DFT results

[r2SCAN on HSE06 geometries] corundum (Al₂O₃), zirconium dopant on an aluminum site next to a zirconium dopant on an aluminum site, charge -1, spin 1/2, about Ci symmetry, nucleus: Zr with 6 O at 2.07 to 2.23 Å, part of the defect and with the most spin, mean of 2 alike: spin density integrated over the atom's Voronoi cell = 0.334 electrons
[r2SCAN on HSE06 geometries] cubic GaP, gallium vacancy next to hydrogen in an interstitial position, charge -1, spin 1/2, about Cs symmetry, nucleus: Ga with 4 P at 2.34 to 2.39 Å, 5.83 Å from the atom with the most spin, mean of 2 alike: spin density integrated over the atom's Voronoi cell = 0.014 electrons
[r2SCAN on HSE06 geometries] C (space group Fd3̄m), substitutional arsenic dopant next to a native carbon interstitial, charge 0, spin 1/2, about Cs symmetry, nucleus: C with 3 C at 1.33 to 1.45 Å and 1 As at 2.01 Å, part of the defect, 1.33 Å from the atom with the most spin (remark: its atoms moved far from the named sites): spin density integrated over the atom's Voronoi cell = -0.004 electrons
[DFT-HSE06] 4H-SiC, carbon on the silicon site next to a sulfur dopant on a carbon site, 4H polytype, charge +1, spin 1/2, on the hexagonal site of C and the quasi-cubic site of Si, about Cs symmetry, nucleus: Si with 4 C at 1.87 to 1.95 Å, 3.06 Å from the atom with the most spin, mean of 2 alike: spin density integrated over the atom's Voronoi cell = 0.016 electrons, net s-electron spin within the atom's projector augmented-wave sphere = 0.002 electrons, p-orbital spin population in the atom's PAW sphere = 0.004 electrons, atomic d spin population ρd (PAW sphere) = 0.002 electrons
[DD-PBE0 on HSE06 geometries] diamond cubic Si (space group Fd3̄m), substitutional indium dopant next to cobalt in an interstitial position, charge 0, spin 1, about C3v symmetry, nucleus: Si with 4 Si at 2.35 to 2.36 Å, 4.51 Å from the atom with the most spin, mean of 3 alike: spin density integrated over the atom's Voronoi cell = 0.006 electrons
[DFT-HSE06] monoclinic HfO2 (space group P21/c), Mg on Hf's site next to interstitial Cu, charge 0, spin 1/2, about C1 symmetry, nucleus: Hf with 7 O at 2.00 to 2.28 Å, 3.77 Å from the atom with the most spin: spin density integrated over the atom's Voronoi cell = 0.003 electrons, atomic d spin population ρd (PAW sphere) = 0.002 electrons
[DD-PBE0 on HSE06 geometries] cubic Y₂O₃ (space group Ia3̄), manganese dopant on an yttrium site, charge +1, spin 3/2, on the Y site with 6 O at a mean 2.28 Å, about S6 symmetry, nucleus: Y with 6 O at 2.24 to 2.37 Å, 3.44 Å from the atom with the most spin, mean of 6 alike: spin density integrated over the atom's Voronoi cell = 0.002 electrons
[PBEsol on HSE06 geometries] HfZrO4 (space group Pc), La on Hf's site next to W on Hf's site, polar orthorhombic phase, Hf and Zr in alternate (001) planes, charge -1, spin 1, about C1 symmetry, nucleus: Hf with 7 O at 2.04 to 2.24 Å, 3.46 Å from the atom with the most spin: spin density integrated over the atom's Voronoi cell = 0.006 electrons
[DFT-HSE06] wurtzite AlN, osmium dopant on an aluminum site, charge 0, spin 1/2, about Cs symmetry, nucleus: Os with 4 N at 2.00 to 2.14 Å, part of the defect and with the most spin: spin density integrated over the atom's Voronoi cell = 0.649 electrons, net s-electron spin within the atom's projector augmented-wave sphere = 0.038 electrons, p-orbital spin population in the atom's PAW sphere = 0.017 electrons, atomic d spin population ρd (PAW sphere) = 0.546 electrons
[r2SCAN on HSE06 geometries] baddeleyite (ZrO₂), chlorine dopant on an oxygen site next to a tantalum dopant on a zirconium site, charge -1, spin 1/2, on the O site with 3 Zr at a mean 2.09 Å, about C1 symmetry, nucleus: O with 2 Zr at 2.06 to 2.13 Å and 1 Ta at 2.09 Å, 2.09 Å from the atom with the most spin (remark: this charge is never the stable one): spin density integrated over the atom's Voronoi cell = 0.024 electrons
[PBEsol on HSE06 geometries] zinc-blende InP, cadmium dopant on an indium site next to a cadmium dopant on an indium site, charge -1, spin 1/2, about C2v symmetry, nucleus: In with 4 P at 2.55 to 2.57 Å, 6.4 Å from the atom with the most spin, mean of 2 alike (remark: probably depends on the cell's size): spin density integrated over the atom's Voronoi cell = 0.007 electrons
[PBEsol on HSE06 geometries] β-Si₃N₄ (space group P6₃/m), mercury dopant on a silicon site, charge +1, spin 3/2, about C1 symmetry, nucleus: Si with 4 N at 1.71 to 1.74 Å, 1.74 Å from the atom with the most spin, the higher in isotropic coupling's size of 2 such (remark: the ground state is unsure): spin density integrated over the atom's Voronoi cell = 0.004 electrons
[DD-PBE0 on HSE06 geometries] rutile SnO₂, zinc dopant on a tin site, charge +2, spin 2, about C2v symmetry, nucleus: Sn with 6 O at 2.04 to 2.07 Å, 4.71 Å from the atom with the most spin, mean of 2 alike (remark: a lower, rearranged state exists): spin density integrated over the atom's Voronoi cell = -0.001 electrons
[r2SCAN on HSE06 geometries] wurtzite ZnO (space group P6₃mc), copper dopant on a zinc site next to a sodium dopant on a zinc site, charge 0, spin 1, about Cs symmetry, nucleus: O with 1 Cu at 1.84 Å, 2 Zn at 1.97 Å and 1 Na at 2.25 Å, 1.84 Å from the atom with the most spin: spin density integrated over the atom's Voronoi cell = 0.264 electrons